First-principles data

r²SCAN gives Y2MnFeGe2C [Cm] a volume of 16.9 Å³ per atom.
r²SCAN gives disodium dithionate [P-31m] a volume of 13.7 Å³ per atom.